Simulation summary

AM05 gives rhombohedral CsRbSrSe2O8 [R3m] (remark: doubtful: it includes the strain energy of another functional's geometry) a mixing energy relative to Rb2SrSe2O8 and Cs2SrSe2O8 in the R-3m structure of 2.545 meV per atom.